Computed values

Crystal	Symmetry	System	Theory	Remark	Result
bare ZrN(100) surface	-	ordered monolayer of the amine C4H11N (R-NH2 → RNH2*, R = butyl), coverage 4.77 molecules nm⁻², 1 per surface cell	rev-vdW-DF2	this kind of calculation missed its lab check; such changes were mostly too negative; its size may be too small, as electrons can leak through the layer	Φ_coated − Φ_uncoated -1.03 eV
the reactant complex of the gas-phase ligand exchange Cu(dmap)2 + BCl3 → Cu(dmap)Cl + BCl2OCH(CH2N(CH3)2)(CH3)	-	doublet; dmap: 1-dimethylamino-2-propoxide	PBE0-D3(BJ)//ωB97X-D3(BJ)	not checked against measurements	enthalpy relative to the separated reactants at 298 K -174.9 kJ mol⁻¹
HfZrO4	Pc	complex formed by fluorine on the oxygen site and aluminum on the hafnium site, polar orthorhombic phase, Hf and Zr in alternate (001) planes, charge -1, spin 1/2, on the O site with 2 Hf and 1 Zr at a mean 2.11 Å, about C1 symmetry, nucleus: Al with 5 O at 1.89 to 2.00 Å and 1 F at 1.93 Å, part of the defect, 4.05 Å from the atom with the most spin	hybrid DFT (HSE06)	-	²⁷Al CQ 4.56 MHz; EFG asymmetry parameter η 0.50; net unpaired spin inside the atomic Voronoi polyhedron 0.000 electrons
F–Si(100)(2×1) with one Si–F bond per dimer atom	-	C atom (in C6H18N3Ti; bonded to 3 H and N; one of 6 alike) of reacted Ti(NMe2)4 (split into C6H18FN3Ti (with F from the slab, with no bond to the surface) and C2H6N (on Si)), surface concentration Γ = 0.85 nm⁻²	r2SCAN ΔSCF on r2SCAN+rVV10 geometries	not checked against measurements; other products may be lower	core-level C 1s binding-energy shift relative to C bonded to 3 H and N in gaseous Ti(NMe2)4, a mean over 8 such atoms 0.62 eV; initial-state part of the C 1s shift (relative to C bonded to 3 H and N in gaseous Ti(NMe2)4, a mean over 8 such atoms) 1.52 eV; final-state (screening) part of the C 1s shift (relative to C bonded to 3 H and N in gaseous Ti(NMe2)4, a mean over 8 such atoms) -0.90 eV
sublimation 1/2 In2(hmds)4Cl2(s) → InC12ClH36N2Si4(g)	-	molecular crystal, space group P-1, Z = 2 in the primitive cell	rev-vdW-DF2	this method missed its lab check on differences between like compounds; this functional's sublimation energies depend on the pseudopotentials	sublimation energy at 0 K without ZPE 139.5 kJ mol⁻¹; enthalpy of sublimation at 298 K, estimated as the static sublimation energy minus 2RT 134.5 kJ mol⁻¹
the aqueous conversion of [NbO(C3H2O4)(C3H3O4)(H2O)2] (distorted pentagonal bipyramidal, singlet, ligand bound by 4 carboxyl O, protonated at carboxyl O) to [NbO(C3H3O4)(C3H4O4)(OH)2] (octahedral, singlet, ligand bound by 3 carboxyl O, protonated at carboxyl O ×3)	-	balanced by liquid water; ligand, in any protonation state: malonate	LC-ωPBE-D3(BJ)/SMD//B3LYP-D4 with no outer waters	not checked against measurements	standard ΔG at 25 °C 2.6 kJ mol⁻¹
amorphous In-Ga-Zn-O (In:Ga:Zn = 1:4:1)	-	12 O atoms (those within 4 Å of the defect) at an O vacancy (charge +2; the missing O was bonded to 2 Ga and 1 Zn; nearest metals Zn at 2.0 Å, Ga at 2.3 Å, Ga at 2.6 Å, In at 3.0 Å and Ga at 3.7 Å)	DFT (r2SCAN)	not checked against measurements; a learned potential made the glass; includes a lasting rearrangement of the glass; without the cell's charged background, about 0.2 eV higher per unit of positive charge	average defect-induced change in the initial-state O 1s binding energy of the same atoms 0.09 eV
Si0.5Ge0.5(100) surface with OH on the Si atom and H on the Ge atom of every dimer, on alternating sides of the dimer row	-	etch step (*GeH)(*Si)2Si(OH) + HF(g) + H2O(g) → (*GeH)(*Si)SiF(OH) + *SiH + H2O(g) (HF breaking the Si-Si back bond, with H2O as the proton's relay), initial coordination shell of Si: O at 1.66 Å, two Si at 2.35 and 2.36 Å, Ge at 2.47 Å, rupture of the 2.35 Å bond, supercell area 1.22 nm²	transition-state theory on HSE06-D3(BJ)//r2SCAN+rVV10	r2SCAN+rVV10 missed its lab check on barriers; one random arrangement of the alloy; other bonds change too	log₁₀[k(25 °C)/s⁻¹] for reaction from the adsorbed complex -13.8; log₁₀[k(250 °C)/s⁻¹] for reaction from the adsorbed complex -2.2; log₁₀[k(600 °C)/s⁻¹] for reaction from the adsorbed complex 4.1
amorphous In-Ga-Zn oxide (In:Ga:Zn = 1:3:2)	-	O atom (bonded to 2 Ga and 2 Zn; 3.80 Å from the defect) at an O vacancy with one H 2.5 Å away (charge -1; as H on metal; the missing O was bonded to 2 In, 1 Ga and 1 Zn; the metals nearest to the vacant site are In at 1.8 Å, In at 1.9 Å, Ga at 2.3 Å, Zn at 2.5 Å and Zn at 3.7 Å)	DFT (r2SCAN)	not checked against measurements; a learned potential made the glass; metals trap two of the electrons, and in HSE06 such forms are almost never as stable as charge +1; without the cell's charged background, about 0.2 eV higher per unit of positive charge; with the core hole its sign may differ	initial-state oxygen 1s core-electron binding energy minus its mean value in the film without defects 0.42 eV; defect-induced initial-state shift in the O 1s binding energy of the same atom 0.14 eV
gaseous Pt(OH)(hfac)	-	name: (hexafluoroacetylacetonato)(hydroxo)platinum	binary-encounter-Bethe (BEB) theory on Hartree-Fock orbitals with an ωB97M-V threshold	not checked against measurements	electron-impact total ionization cross section (TICS) at 70 eV 20.4 Å²; electron-impact total ionization cross section (TICS) at 100 eV 21.6 Å²; electron-impact total ionization cross section (TICS) at 200 eV 19.5 Å²; electron-impact total ionization cross section (TICS) at 500 eV 12.7 Å²; electron-impact total ionization cross section (TICS) at 1000 eV 8.01 Å²
InAl3As4	P-43m	tungsten on the aluminum site, ordered alloy	DD-RSH-CAM	spin-orbit coupling matters here, and is left out; less sure for a partly filled d or f shell	donor level (+/0) above Ev 1.16 eV; donor level (+/0) below Ec 1.09 eV; acceptor level (0/−) above Ev 1.81 eV; acceptor level (0/−) below Ec 0.44 eV
β-Si3N4(0001) with 6.0 NH2/nm² and 6.0 NH/nm²	-	band of the umbrella of CH3 bonded to C (mixed with the wag of CH2 bonded to C and N; 2 modes per cell) at the reacting site before the step N-Hf(NH2)(NEtMe)2* + NH3 → N-Hf(NH2)2(NEtMe)* + HNEtMe (earlier: Hf(NEtMe)4 binds at N-H and loses NEtMe as HNEtMe, then NH3 replaces the grafted group's NEtMe with NH2, releasing HNEtMe), computational cell 1.5 nm² in area	r2SCAN+rVV10	-	relative contribution of the named vibration to the band 72 %
AlMe2(OiPr) adsorbed on α-cristobalite SiO2(101) with 4.9 F per nm²	-	associative (non-dissociative) adsorption at 0.61 nm⁻²	r2SCAN+rVV10	-	shortest bond from adsorbate Al to surface O 1.88 Å; shortest bond from adsorbate O to surface Si 1.72 Å; largest change in Al–O bond distance upon adsorption 0.169 Å; largest change in C–O bond distance upon adsorption 0.072 Å; largest change in C–H bond distance upon adsorption -0.015 Å
θ-Al2O3	-	complex formed by silicon on the aluminum site and gallium on the aluminum site, charge 0, spin 1/2, on the Al site with 4 O at a mean 1.77 Å and the Al site with 4 O at a mean 1.77 Å, about C1 symmetry, nucleus: O with 2 Al at 1.82 to 1.83 Å and 1 Ga at 1.84 Å, 3.34 Å from the atom with the most spin	DD-PBE0 on HSE06 geometries	this charge is never the stable one	isotropic hyperfine parameter a for ¹⁷O -85.1 MHz; A_dip(¹⁷O) (A∥ = A_iso + 2A_dip) -8.66 MHz; ¹⁷O CQ 3.50 MHz; net unpaired spin inside the atomic Voronoi polyhedron 0.061 electrons
Al–N bond cleavage in AlF2(H2O)-NHAl(OH)2(H2O) (a cluster model of AlN) by HCl in aqueous solution	-	extra explicit H2O: 3, etchant: 1 mol/L, preassociated, pathway: metal binds incoming ligand first	PBE0-D3(BJ)/SMD//B3LYP-D4	this method missed its lab check; the metal has fewer neighbors than in many solids, so may react far more easily than its film; the metal may hold too few waters; ωB97M-V's barriers on metals are below measured ones; forms with a further bridge, which can be much lower, were left out	Gibbs free energy of activation ΔG‡ at 25 °C for the greatest climb from the reactants or any previously reached minimum 63.5 kJ mol⁻¹; base-10 logarithm of the per-bond Eyring rate in s⁻¹ at 25 °C and a pre-associated etchant concentration of 1 mol L⁻¹ 1.7
one Hf atom on free-standing monolayer 1H-WSe2 with O in place of one Se of the upper face	-	-	HSE06+rVV10 on r2SCAN+rVV10 geometries	the same calculation in r2SCAN+rVV10 missed its lab check; a lower state that displaces an atom of the sheet isn't counted	E_sheet + E_free atom − E_sheet+atom at the most stable site 3.87 eV; relative energy of the deepest site (zero: adatom on pristine sheet) -2.23 eV
aqueous-phase reaction of HF2⁻ with Ge(GeH3)(OH)2-GeH3 (Ge cluster model) that breaks the Ge-Ge bond	-	microsolvated by 3 extra waters, 1 mol/L etchant, associative route, not the most favorable path found	LC-ωPBE-D3(BJ)/SMD//B3LYP-D4	this method missed its lab check; ωB97M-V's barriers for Ge and SiGe are far above those from measured etch rates	Gibbs free energy of activation ΔG‡ at 25 °C for the greatest climb from the reactants or any previously reached minimum 136.4 kJ mol⁻¹
Co(iPr-dad)2 adsorbed on Co/Si-terminated CoSi(100) precovered with 15.4 Si per nm²	-	1.56 nm² cell, iPr-dad: 1,4-diisopropyl-1,4-diazabutadiene	optB88-vdW//rev-vdW-DF2	the same calculation in rev-vdW-DF2 missed its lab check on clean surfaces; the surface itself rearranges; an adsorbed state may be short-lived; the layer is metastable; it binds differently on the clean surface	adsorption energy relative to that on the clean surface (positive = destabilized) -0.53 eV
Mo	Im-3m	W-N pair (W on Mo's site and interstitial N), 108-site supercell	DFT (r2SCAN)	not checked against measurements	Eb of the most stable configuration found (Eb > 0 for attraction) 0.015 eV
amorphous phase of InGaZnO4 (3 K/ps quench)	-	O atom (bonded to 3 In; 3.28 Å from the defect) at an O vacancy holding one H (charge -1; as H on metal; the missing O was bonded to 1 In, 1 Ga and 1 Zn; nearest metals Ga at 1.6 Å, In at 1.9 Å, Zn at 1.9 Å, Ga at 3.2 Å and In at 3.5 Å)	DFT (r2SCAN)	such values missed their lab check; a learned potential made the glass; metals trap two of the electrons, and in HSE06 such forms are almost never as stable as charge +1; includes a lasting rearrangement of the glass	electric quadrupole coupling constant C_Q of the O-17 nucleus 4.52 MHz; EFG asymmetry parameter η 0.56
pristine anatase TiO2(101)	-	ordered monolayer of the thiol C6H5F9S (R-SH → RS* + H*, R = 1H,1H,2H,2H-perfluorohexyl, H* on a surface anion), coverage 3.45 molecules nm⁻², 2 per surface cell	optB88-vdW on rev-vdW-DF2 geometries	this kind of calculation missed its lab check; such changes were mostly too negative; protons moved, so the layer isn't quite the equation's product	ΔΦ (vacuum level shift, no band bending) -0.55 eV
Sn_5 adsorbed on C54-phase TiSi2(001), clean surface	-	prior to any reaction with the substrate	DFT (PBEsol)	the same calculation in r2SCAN+rVV10 missed its lab check; rests on an intact structure that is metastable against reacting with the surface; the thin slab distorts; the surface is metastable, as it has a lower form	energy of the heaped or upright form relative to the flat-lying form 1.31 eV
gas-phase conversion of WO(NH2)F3 to WO(NH2)2F2 via protonolysis by NH3 with release of HF	-	-	collision-limit rate theory on PW6B95-D3(BJ)//ωB97X-D3(BJ)	the same calculation in ωB97M-V missed its lab check on rates; no saddle was found, and the real rate may be far lower	upper limit to log₁₀ k at 100 °C (high-pressure limit, k in cm³ molecule⁻¹ s⁻¹) -15.6; upper limit to log₁₀ k at 200 °C (high-pressure limit, k in cm³ molecule⁻¹ s⁻¹) -14.3; upper limit to log₁₀ k at 300 °C (high-pressure limit, k in cm³ molecule⁻¹ s⁻¹) -13.5; upper limit to log₁₀ k at 400 °C (high-pressure limit, k in cm³ molecule⁻¹ s⁻¹) -12.9
scandium and tungsten co-doped tetragonal-phase ZrO2 (P42/nmc), at 12.5% and 6.25% of cation sites, respectively	-	fully relaxed Zr26Sc4W2O64 supercell, one special quasi-random structure	r2SCAN+rVV10	-	volumetric mass density 6.104 g/cm^3; effective polar phonon wavenumber 228 cm⁻¹